Task: estimate the r2SCAN+rVV10 shifted to the HSE06 gap result for Rb3Sc2InS6 (#12).
Answer: refractive index extrapolated to infinite wavelength 2.28, electronic contribution to the dielectric constant 5.19, n at 589 nm 2.42, long-wavelength Δn 0.134, Δn(589 nm) 0.192 and Abbe number 11